Computed values

When a (001) film of BaMgAg (about 9 Å thick (on the ordered crystal's own axes)) is calculated with HSE06, the N(E) within ~0.2 eV of EF is 0.624 states/eV per atom.
We ran PBEsol on a neutral vacant P site (site 5 of 5) in ordered Ta0.375Nb0.625P (P1, No. 1) (32-site supercell) and found that its theoretical occupied-unoccupied gap is 0.000 eV.
When a 2D sheet of SbSe2 (R-3m, No. 166) (2-layer) is calculated with rVV10, the energy of cleavage is 0.46 J/m^2.
We ran rMS-RPBEl on Ag3Hg2In3Te8 (P-4, No. 81) and found that its theoretical bandgap energy is 0.00 eV.
We ran mBJ on a Fe substitutional on Sn (3-fold site) in Sn3O4 (P2_1/c, No. 14) (sublattice concentration 1/12) and found that its total spin moment per cell is 4 μ_B and its maximum atom-resolved spin moment is 3.579 μ_B.
We ran PBEsol on Sc4RhCu2Ga (R-3m, No. 166) and found that its theoretical bandgap energy is 0.00 eV.
We ran r²SCAN+rVV10 on the SrGaAlSe4 (101) surface (P4/nbm, No. 125) (t_film = 12.0 Å) and found that its CBM depth below vacuum is 3.70 eV.
When a Na substitutional on Rb (site 2 of 2) in Rb2ThSnS4 (P2/m, No. 10) (sublattice concentration 1/8) is calculated with r2SCAN, the energy of substitution is 0.65 eV.
When the (100) surface of Mg2HgZnS4 (I-42m) (11.3 Å film) is calculated with HISS+SOC, the theoretical bandgap energy is 3.35 eV.
When Au8In (C2/m) is calculated with PBEsol, the bulk modulus K is 159 GPa.
We ran LDA on the Sc6NiZn5 (010) surface (Cmmm, No. 65) (t_film = 13.9 Å) and found that its E_vac − EF is 3.32 eV.
We ran PBEsol on Cs2GeCl5I (I4mm, No. 107) and found that its elastic constant C33 is 14.31 GPa, its elastic constant C44 is 8.14 GPa, its Voigt-Reuss-Hill Poisson ratio ν_VRH is 0.267, its polycrystalline P-wave velocity is 2.331 km s⁻¹, its transverse elastic wave velocity in the polycrystal is 1.315 km s⁻¹ and its θD^el is 137.9 K.
When Rb2KAg3C6 (C2/m, No. 12) is calculated with r2SCAN, the mean K–neighbor distance (8 nearest neighbors) is 3.145 Å and the mean Rb–neighbor distance (8 nearest neighbors) is 3.210 Å.
When the WCo3Al2 (110) surface (P4/mmm, No. 123) (t_film = 7.7 Å) is calculated with LDA (VWN) (remark: doubtful: it includes the strain energy of another functional's geometry), the surface formation energy is 2.96 J/m^2.
When a Cu substitutional on Ge in Ca3ZnAl3Ge2 (P31m, No. 157) (sublattice concentration 1/6) is calculated with PBEsol, the energy of substitution is 1.19 eV.
We ran r2SCAN on MgIr8 (I4/mmm, No. 139) and found that its unit-cell parameter a is 8.186 Å, its lattice parameter c is 3.861 Å, its density is 20.05 g/cm³, its mean nearest-neighbour (NN) spacing is 2.668 Å and its smallest interatomic separation is 2.640 Å.